First-principles data

Formula & Space group & Theory & Remark & Result \\
\hline
AgCuSc$_{2}$Se$_{4}$ & Cm, #8 & DFT-r2SCAN & - & hole mass (harmonic mean over directions) 0.394 m_e; highest zone-centre vibration of the computed cell 275.8 cm⁻¹; energy of mixing from ScCuSe2 and ScAgSe2 in the C2/m structure 27.81 meV/atom \\
Mg5Se2Te3 & I-4m2 & HISS & doubtful & hole mass (harmonic mean over directions) 0.570 m_e \\